Simulation summary

thermal ALD of Ir on Ir(100) from Ir(EtCp)(chd), then N2H4, doses: 10 Pa for 2 s then 100 Pa for 10 s, with 5 s purges, chd: 1,3-cyclohexadiene
functional: a mean-field microkinetic model on r²SCAN+rVV10//rev-vdW-DF2 (worse than guessing on published processes)
remark: this model missed its lab check; the model has no sink for the precursor's carbon, so any that stays limits growth; no growth of Ir, with solid C favoured; that may be false, as this functional puts deposition too far uphill
net Ir growth per cycle (200 °C): 0.00 atoms/nm²
net Ir growth per cycle (300 °C): 0.00 atoms/nm²